Calculated properties

## tetragonal Na₂Hf₂Sb₂O [I4/mmm, No. 139]
r2SCAN meta-GGA results
net magnetic moment μ: 0.00 μ_B/atom

## orthorhombic Hf₃Ni₂Os₃B₂ [Pbam, No. 55]
r2SCAN meta-GGA results
ΔHf: -0.60 eV atom⁻¹